DFT results

Formula & Space group & Case & measured & Functional & Remark & Result \\
\hline
NiAs (nickel arsenide) & - & (11-20) slab, around 7 Å in thickness & - & PBEsol & - & work function φ 4.80 eV \\
monoclinic SnGeSb$_{4}$Te$_{8}$ & Cm, monoclinic & atomically thin sheet, layer number N = 1 & - & r2SCAN & doubtful: it includes the strain energy of another functional's geometry & formation energy from the elements -0.11 eV atom⁻¹ \\
rhombohedral Li$_{2}$TaNbO$_{6}$ & R3, rhombohedral & - & - & HSE06@PBE & - & theoretical width of the largest electronic gap close to E$_{F}$ 5.543 eV; theoretical ε(lowest unoccupied) − ε(highest occupied) 5.543 eV \\
rhombohedral YScO$_{3}$ (yttrium scandate) & R3c, rhombohedral & (11-20) slab, 8.3 Å thick layer & - & PBEsol & - & ionization potential 5.94 eV \\
SnSi5C4Ge2 & P1 & neutral Si interstitial, 24-atom cell, from the pure elements & - & PET-OMAD-S (machine-learned potential) & - & energy of formation 3.37 eV \\
orthorhombic SrSi (strontium monosilicide) & Cmcm, orthorhombic & (100) slab, 7.1 Å thick layer & - & PBE+D4 & - & work function φ 3.33 eV \\
orthorhombic FeCoNi$_{2}$ & Pmmm, orthorhombic & (110) slab, 6.0 Å thick layer & - & PBEsol & - & net spin moment 1.45 μB/atom \\
wurtzite indium phosphide & - & (11-20) slab, 8.4 Å thick layer & InP (zinc blende, F-43m): electron affinity 4.38 eV (300 K) & r2SCAN & - & electron affinity 3.76 eV \\
monoclinic Ba$_{2}$LaTaO$_{6}$ & Pm, monoclinic & Vac$_{\mathrm{O}}^{0}$ (site 1 of 5), simulation box of 30 atoms & - & r2SCAN & - & avg. 1NN radial relaxation around the defect (+ outward, − inward) 0.220 angstrom; maximum displacement of a host atom from its unrelaxed position 0.311 angstrom \\
rhombohedral MoCoNi$_{3}$Si$_{7}$ & R3m, rhombohedral & - & - & r2SCAN & - & average DOS within approximately ±0.4 eV of the Fermi level 0.405 states/eV per atom \\
monoclinic PtAs$_{2}$ (platinum diarsenide) & C2/m, monoclinic & (001) slab, 22.1 Å thick layer & - & PBEsol & - & mean nearest-neighbor separation 2.513 angstrom; height difference between the highest and lowest nuclei in the film 20.77 angstrom; shortest interatomic distance d$_{min}$ 2.447 angstrom \\
tetragonal Sr$_{2}$ZrTiO$_{6}$ & I4/m, tetragonal & (100) slab, 11.2 Å thick layer & - & LDA+U & - & theoretical lowest direct bandgap 3.293 eV \\
ScGeSbTe4 & R3m & - & - & RPBE & - & average DOS within approximately ±0.4 eV of the Fermi level 0.130 states/eV per atom \\
trigonal Hg$_{6}$S$_{3}$Se$_{2}$Te & P3m1, trigonal & - & - & HSE06+D3(BJ) & - & theoretical ε(lowest unoccupied) − ε(highest occupied) 0.144 eV \\
hexagonal Sc$_{2}$Pb & P6$_{3}$/mmc, hexagonal & (10-10) slab, 4.4 Å thick layer & - & PBE & - & E$_{surf}$ 1.03 J m-2 \\
orthorhombic RhCo$_{2}$Ni & Pmm2, orthorhombic & - & - & PBE & - & formation energy from the elements 0.03 eV atom⁻¹ \\
tetragonal SnSiO$_{4}$ & P-42$_{1}$m, tetragonal & Vac$_{\mathrm{O}}^{0}$ (next to 2 Si and 1 Sn), 24-atom supercell, referenced to the pure elements & - & SevenNet-l3i5 (machine-learned potential) & - & energy of formation 3.79 eV \\
ω-titanium & - & (11-20) slab, 4.6 Å thick layer & - & PBE & - & mean nearest-neighbor separation 2.668 angstrom; height difference between the highest and lowest nuclei in the film 2.404 angstrom; shortest interatomic distance d$_{min}$ 2.648 angstrom \\
rhombohedral In$_{2}$NP & R3m, rhombohedral & Vac$_{\mathrm{In}}^{0}$ (next to 4 P), simulation box of 32 atoms & - & PBE & doubtful & net spin magnetic moment per cell 0.481 μB; maximum atom-resolved spin moment 0.086 μB \\
Janus PtSSe & P3m1 & neutral Pt vacancy, 27-atom cell & - & PBE+D3(BJ) & - & avg. 1NN radial relaxation around the defect (+ outward, − inward) 0.131 angstrom; maximum displacement of a host atom from its unrelaxed position 0.469 angstrom \\
orthorhombic TiMoSi$_{4}$ & F222, orthorhombic & - & - & LDA & - & volume per atom 13.3 A^3/atom \\
TiGeO4 & P-421m & (001) surface, 17.6 Å film & - & r2SCAN & doubtful: it includes the strain energy of another functional's geometry & E$_{surf}$ 2.16 J m-2 \\
rhombohedral GeSi$_{9}$ & R3m, rhombohedral & Vac$_{\mathrm{Si}}^{0}$ (site 4 of 9), 30-atom supercell, Si-rich conditions & - & LDA & - & energy of formation 3.47 eV \\
ZnCd2Te3 & Cm & - & - & HSE06@PBE & - & theoretical bandgap 1.62 eV \\